DFT results

According to DFT (r2SCAN), Ir at the Si position in quartz (SiO2) in P3221 (net spin 2 μB at charge -1 and 1 μB at charge -2) has a ΔQ (-1/-2) of 3.41 amu^½ Å and a maximum atomic displacement between charge states -1 and -2 of 0.45 Å.

At the transition-state theory on rev-vdW-DF2//r2SCAN+rVV10 level, the reaction MoCl5 → MoCl4* + Cl* at a full inhibitor layer of 1-hexyne (bound by BuCCH → C6H9* + ½ H2; 5.9 per nm²) on bare Mo(110) surface (1.54 nm² cell, gas at 10 Pa) (remark: not checked against measurements; a structure isn't fully relaxed; from a constrained structure, not a true saddle; the top may be a constrained point on the way into the layer; with estimated vibrations) shows a log10 of the reaction probability per surface collision at 400 °C of -27.2.

At the r2SCAN-D4//ωB97X-D3(BJ) level, the reaction RhOCl(g) + e⁻ → RhCl(g) + O⁻(g) (remark: not checked against measurements) shows an E_th (thermochemical, 0 K) of 2.83 eV.

At the DFT (r2SCAN) level, F interstitial defect in amorphous InGaZnO4, cooling rate = 3 K/ps (mean over sites, Fermi level at the conduction band minimum, against ½F2) (remark: a learned potential made the glass; not checked against measurements) shows a formation energy in charge state -1 of -3.04 eV.

According to PBEsol ΔSCF on HSE06 geometries, an O atom (bonded to 2 Si at 1.60 to 1.65 Å with an angle of 129°; 3.4 Å from the defect's centre; 1.4 Å into the amorphous SiO2 from the interface) at a Si dangling bond (backed by three Si, a model of the Pb1 centre) (charge -1; 0.4 Å into the Si from the interface) in a stack of SiO2/Si(001) (remark: atoms' shifts narrowly missed their lab check; one small model of the interface) has an O 1s core-level shift relative to the same atom in the defect-free structure of -0.72 eV, an initial-state contribution to the O 1s core-level shift relative to the same atom without the defect of -0.66 eV and a final-state term of ΔE_B(O 1s) relative to the same atom in the defect-free model of -0.06 eV.

According to DFT (r2SCAN), an In atom (bonded to 6 O; 3.54 Å from the defect) at an O vacancy (charge 0; the missing O was bonded to 3 In and 1 Ga; nearest metals In at 1.7 Å, Ga at 1.7 Å, In at 2.6 Å, In at 2.8 Å and In at 3.5 Å) in amorphous In-Ga-Zn-O (In:Ga:Zn = 3:1:1) (remark: not checked against measurements; a learned potential made the glass; with the core hole its sign may differ) has an In 1s binding energy shift in the initial-state approximation, relative to the In mean in the pristine film of -0.01 eV and an initial-state In 1s core-level shift (CLS) from the same atom's binding energy in the pristine structure of -0.07 eV.

According to transition-state theory on HSE06-D3(BJ)//r2SCAN+rVV10, the reaction N-H* + Ru(EtCp)(dmpd) → N-Ru(dmpd)* + EtCpH (Ru(EtCp)(dmpd) = (2,4-dimethylpentadienyl)(ethylcyclopentadienyl)ruthenium) at a full inhibitor layer of acetic acid (bound by AcOH + NH2* → C2H3O2* + NH3; 4.3 per nm²) on NH2/NH-terminated amorphous Si3N4 (4.3 NH2/nm², 4.3 NH/nm²) (1.16 nm² cell, gas at 10 Pa) (remark: not checked against measurements; a spectator ligand has slipped on or left its metal; its edge-sharing tetrahedra may be unusually reactive; one patch of a glass that a learned potential made; the slab has a lower form; with estimated vibrations) has a log10 of the net rate per site in s⁻¹ at 150 °C, for this reaction in the absence of competing ones of -35.4, a log10 of the net rate per site in s⁻¹ at 250 °C, for this reaction in the absence of competing ones of -29.1 and a log10 of the net rate per site in s⁻¹ at 350 °C, for this reaction in the absence of competing ones of -24.8.

At the ωB97X-D3(BJ) level, gaseous MoMeCl3⁻ (quartet, anion of: trichloro(methyl)molybdenum) shows a lowest Hirshfeld atomic spin density among the Cl atoms of 0.12 and a highest Cl Hirshfeld spin population of 0.13.